Calculated properties

| Crystal | Symmetry | Case | Functional | Remark | Result |
|---|---|---|---|---|---|
| ordered OsSbTe0.5S0.5 | P-1, no. 2 | - | PET-MAD-S 1.6 (machine-learned potential) | - | heat of formation -0.19 eV atom⁻¹ |
| Mn4Co3Ni | P4/mmm, no. 123 | (110) face, thickness t = 10.0 Å | HSE06 | - | electron work function 4.10 eV |
| ordered Ge0.5Si5.5C | Cm, no. 8 | neutral V_C defect (site 1 of 2), periodic cell with 28 atoms | PBEsol | doubtful: a label or description may not fit the structure that was computed | DOS within ~0.4 eV of E_F 0.167 states/eV per atom |
| cubic pyrochlore calcium pyroniobate | - | Y_Ca defect, 1 out of 8 | HSE06 | doubtful: it includes the strain energy of another functional's geometry | substitution energy -1.20 eV |
| LaBiFe2O6 | R32 | - | HSE06 | - | net magnetic moment μ 1.00 Bohr magnetons per atom |
| MgCd2Se3 | P-3m1 | - | PBEsol | doubtful: the gap is so narrow that the bands may be crossed or inverted | calculated E_g (direct) 0.712 eV |
| BaAl2O4 (barium monoaluminate) | P6322, no. 182 | As_O defect (5-fold site), 1 out of 24 | r2SCAN | - | length of lattice vector a 5.275 Å; c-axis lattice parameter 9.223 Å; average distance from the dopant site to its 2 nearest neighbors 2.370 Å; per-atom volume change ΔV/V_0 6.565 % |
| CoPtNiSi3 | R3m, no. 160 | - | r2SCAN | - | length of lattice vector a 3.719 Å; c-axis lattice parameter 20.25 Å |
| antiperovskite La3InN | Pm-3m, no. 221 | neutral V_N defect, vs. pure elements, 40 atoms/cell | PBEsol | doubtful | formation energy E_f 3.75 eV |
| BaCuSn3 | I4mm, no. 107 | (100) face, thickness t = 4.9 Å | PBEsol | - | electron work function 3.88 eV |
| W2MoS6 | P1, no. 1 | As_S defect (site 5 of 6), 1 out of 24 | r2SCAN | - | calculated maximum gap around the Fermi energy 0.953 eV; calculated gap between the highest occupied and lowest unoccupied levels 0.000 eV |
| IrCu3 | R-3m, no. 166 | - | HSE06 | - | DOS within ~0.2 eV of E_F 0.375 states/eV per atom |